Calculations on the gas-phase protolysis Ta((CH3)3CN)(N(CH3)2)3 + CH3OH → Ta((CH3)3CN)(N(CH3)2)2(CH3O) + HN(CH3)2 with ωB97X-D3(BJ) yield a length of the reacting Ta–N bond in the first reactant of 2.00 Å, a Mayer's bond order for the reacting tantalum-nitrogen bond in the first-listed reactant of 1.06, a Hirshfeld atomic charge on tantalum in reactant 1 of 0.67 e, a second reactant's reacting H–O bond length of 0.96 Å and a Mayer bond order of the reacting H-O bond in the second reactant of 0.98.
Calculations on the transition state of the gas-phase ligand exchange Ta((CH3)3CN)(N(CH3)2)3 + Al(CH3)3 → Ta((CH3)3CN)(N(CH3)2)2(CH3) + Al(N(CH3)2)(CH3)2 (via the spin-singlet route) with ωB97X-D3(BJ) yield a Ta-N distance (breaking bond) of 2.06 Å, a Ta-N Mayer bond order (breaking bond) of 0.93, an Al-C distance (breaking bond) of 2.38 Å, an Al-C Mayer bond order (breaking bond) of 0.41, a length of the developing tantalum–carbon bond of 2.33 Å and a MBO(Ta···C) for the bond being formed of 0.66.